Simulation summary

bixbyite In2O3 (space group #206), (Si_In–N_O) defect complex, charge +3, spin 1/2, on the In site with 6 O at a mean 2.19 Å, about C1 symmetry, nucleus: O with 1 Si at 1.82 Å and 3 In at 2.20 to 2.33 Å, 2.7 Å from the atom with the most spin by r2SCAN on HSE06 geometries -> ¹⁷O NQCC -2.87 MHz, site spin magnetisation (Voronoi-cell integration) 0.029 electrons
F-43m GaAs host with tin incorporated at 3.12% of the gallium lattice positions (6.9×10²⁰ cm⁻³), neutral dopants arranged periodically, fixed undoped r2SCAN cell, without spin-orbit interaction by LAK on r2SCAN geometries (remark: not checked against measurements) -> doping-induced shift of the lowest level of the split conduction band edge -0.093 eV, lowest-sublevel spectral weight of the split conduction band minimum (CBM) 86 %, shift of the second-lowest split CBM level upon doping 0.096 eV, spectral weight carried by the second-lowest level arising from the conduction-band-edge splitting 13 %
zinc-blende InAs (space group F-43m), Ge on In's site by DD-RSH-CAM (remark: this method missed its lab check) -> upper limit of the stable charge-state range 1 e, minimum stable charge q_min 0.00 e
4H-SiC (space group #186), point defect Fe_i, total spin moment of 2 μB in the +2 charge state and 3 μB in the +1 charge state, with a metastable structure in the +2 charge state by DD-r2SCAN (remark: a lower electronic state was found; such values missed their lab check) -> full width at half maximum of the emission band at 0 K for electron capture at charge +2 0.39 eV
dissociation of adsorbed CH3OH into adsorbed CH2OH and H on Ni/Si-terminated NiSi(010) (b < a < c setting) by optB88-vdW//rev-vdW-DF2 (remark: the same calculation in rev-vdW-DF2 missed its lab check) -> barrier height from the adsorbed reactant to the transition state 1.38 eV, apparent activation energy relative to the gas-phase reactant 0.53 eV
vacancy-compensated Mg-doped HfO2 in the antipolar Pbca structure, 3.12% Mg on cation sites, 1.56% V_O on O sites, in-plane lattice fixed to the polar phase's (001) plane at -1% biaxial strain, most stable orientation of this phase, one Hf31MgO63 special quasirandom structure by LDA (remark: not checked against measurements) -> energy referenced to the polar Pca21 film -19.9 meV per formula unit
Ru on Ti's site in amorphous Ti35Al15N50, mean over sites by RPBE on r2SCAN geometries (remark: not checked against measurements; a learned potential made the glass; some hops don't start from their lowest state; sites were chosen for an easy hop of the host's atom) -> energy barrier for hopping into an adjacent Ti vacancy 0.53 eV
gas-phase dissociative ionization e⁻ + SiHMe2Cl → SiHMe2⁺ + Cl + 2 e⁻ by B2GP-PLYP-D3(BJ)//ωB97X-D3(BJ) (remark: not checked against measurements) -> 0 K thermochemical threshold energy 11.54 eV
a Si dangling bond (backed by two Si and one O) near the interface of Al2O3 on Si(001), 0.6 Å into the Si from interface 1, the upper (001) face of Si against Al2O3, total charge 0, reaction: Si-H + HF → Si-F + H2 by HISS (remark: one path at one site in one model; not checked against measurements) -> initial-state energy relative to the isolated neutral passivated site and gas-phase HF -0.45 eV, E(TS) w.r.t. isolated passivated site (q = 0) + gas-phase HF 1.40 eV, final-state energy minus the summed energies of the separate neutral passivated site and gas-phase HF molecule -0.17 eV, total-energy change from separated reactants to separated products -0.95 eV
one Cl-for-Si substitution 5.6 Å deep in ZrSi2(021) with Si termination, axes c < a < b by BEEF-vdW on rescaled rev-vdW-DF2 geometries (remark: the same calculation in rev-vdW-DF2 missed its lab check on pure metals) -> substitution energy ΔE_sub (Cl source: HCl gas minus 0.5 H2, Si sink: solid Si) 2.24 eV
the gas-phase dissociative ionization e⁻ + WCl5(NCMe) → WCl4(NCMe) + Cl⁺ + 2 e⁻, NCMe: acetonitrile by r2SCAN-D4//ωB97X-D3(BJ) (remark: not checked against measurements) -> 0 K thermochemical threshold energy 15.80 eV
anatase polymorph of TiO2 with 1 Mg and 1 W incorporated substitutionally at Ti sites for every 8 formula units, most stable of the configurations tested, unstressed by r2SCAN+rVV10 (remark: this method missed its lab check; these methods wrongly put other TiO2 phases below rutile) -> energy relative to rutile -16.8 meV per formula unit
Zn(C2H5)F adsorbed on Rh(111) by detailed balance with unit sticking on r2SCAN+rVV10//rev-vdW-DF2 (remark: the same calculation in rev-vdW-DF2 missed its lab check on binding energies; some starts fell apart, so it may be short-lived; the slab's lower magnetic state isn't used) -> log10(kd/s⁻¹) for desorption at 200 °C -1.9, log10(kd/s⁻¹) for desorption at 300 °C 1.2, log10(kd/s⁻¹) for desorption at 400 °C 3.3
La2InSi2 (space group #55), r2SCAN-relaxed structure, c < a < b by r2SCAN + Boltzmann transport with a constant mean free path (remark: not checked against measurements) -> Δρ⊥/ρ0 (orbital, averaged over three axes, Bλ = 100 T·nm) 2.7 %, Δρ⊥/ρ0 (orbital, averaged over three axes, Bλ = 1000 T·nm) 51 %, three-axis-averaged longitudinal orbital magnetoresistance at Bλ = 100 T·nm 1.3 %, three-axis-averaged longitudinal orbital magnetoresistance at Bλ = 1000 T·nm 21 %
α-Al2O3 (space group R-3c), Si on Al's site next to interstitial H, in its lowest form at each charge by r²SCAN (remark: not checked against measurements) -> relaxation volume of the defect with charge 0 6.5 Å^3, biaxial strain coefficient of the formation energy, (001) plane, tensile strain positive, charge state q = 0 -299 meV/%, strain derivative of the defect formation energy for uniaxial stress along [100] (tensile strain positive), charge state 0, minimum over defect orientations -210 meV/%, strain derivative of the defect formation energy for uniaxial stress along [100] (tensile strain positive), charge state 0, maximum over defect orientations -43 meV/%
amorphous Ru35Al65, melt-quenched, atoms at rest by r2SCAN + Kubo-Greenwood on PBEsol geometries (remark: this method missed its lab check on glasses; the true value may be far higher, owing to localization; one sample is partly crystalline; a learned potential made the glass) -> ρ_res 349 uOhm cm
gaseous AlCl2(NH3), name: amminedichloroaluminium by r2SCAN-D4//ωB97X-D3(BJ) (remark: not checked against measurements) -> IE_v 7.44 eV, adiabatic ionisation energy 6.23 eV, vertical EA 0.66 eV, adiabatic electron affinity (optimised anion fragmented but still loosely held together) 1.13 eV, vertical photodetachment energy of the anion (loosely associated fragments) 2.85 eV
clean surface of InGaZnO4 in the amorphous phase, surface In atom (bonded to 4 O, and to I of the adsorbate; 1.1 Å below the adsorbate-free surface's top heavy atom) beside intact adsorbed SiH2I2, at a coverage of 0.86/nm² by r2SCAN on r2SCAN+rVV10 geometries (remark: one small patch, and a learned potential made the glass; at best metastable, as a reacted form is lower) -> ground-state Bader charge of In 1.79 e, Bader charge on core-ionised In, counting the hole's positive charge 2.19 e
reaction MnBr(CO)2(g) + e⁻ → Mn(CO)2⁺(g) + Br(g) + 2e⁻ by B2GP-PLYP-D3(BJ)//ωB97X-D3(BJ) (remark: not checked against measurements; spin-contaminated) -> 0 K thermochemical threshold energy 9.83 eV
aqueous cleavage of the Si-O bond of Si(OH)2F-OSi(OH)3 (a cluster model of SiO2) by water (helped by NH4⁺), with 3 extra explicit water molecules and 1 M etchant, via an associative route by PBE0-D3(BJ)/SMD//B3LYP-D4 (remark: this method missed its lab check; the change with temperature is unreliable) -> log10 of the reaction rate per bond in 1/s from the Eyring equation at 80 °C with 1 M etchant 2.6
the reaction SiHN(CH3)2* → SiN(CH3)2* + H* on Mo(110) by rev-vdW-DF2 (remark: not checked against measurements) -> reaction energy for separately adsorbed reactants and products -0.39 eV
model structure 2 for the SiO2-on-Si(110) system, mean line of the regular Si atoms inside the amorphous SiO2 in a stack by PBEsol on HSE06 geometries (remark: one small model of the interface; the frozen core made Si's shifts 12% too large in test molecules) -> σ(ΔEB) over atoms for Si 2p (initial state) 0.16 eV
TiSi (space group #62), (210)-oriented surface, outer planes as cut: Ti2/Ti2/Si2/Si2 at depths of 0.0/0.5/0.6/2.3 Å, axes: 6.5 × 3.6 × 5.0 Å by RPBE//rev-vdW-DF2 (remark: not checked against measurements) -> surface energy γ (at mid-range chemical potentials) 2.72 J/m^2
a-InZnO (In:Zn = 2:1), O atom (bonded to 2 In and 1 Zn; to 2 In and 2 Zn without the defect; 2.07 Å from the defect) at interstitial H (charge +1; as a hydroxyl; nearest metals In at 2.6 Å, In at 2.6 Å, Zn at 2.7 Å, Zn at 2.8 Å and Zn at 3.0 Å) by r²SCAN (remark: not checked against measurements; a learned potential made the glass; includes a lasting rearrangement of the glass; without the cell's charged background, about 0.2 eV higher per unit of positive charge; with the core hole its sign may differ) -> O 1s binding energy shift in the initial-state approximation, relative to the O mean in the pristine film -0.14 eV, initial-state O 1s core-level binding energy shift relative to the same atom in the defect-free structure -0.27 eV